[Monte Carlo on r2SCAN's valleys] CuGaMg2Se4 (I-42m), bands: r2scan, direction: fastest, kelvin: 300, field: 100, length: 50: maximum electron drift velocity = 1.51 10⁷ cm/s, electron drift velocity at 100 kV/cm = 1.05 10⁷ cm/s, mean electron velocity over the first 50 nm of travel (E = 100 kV/cm) = 2.43 10⁷ cm/s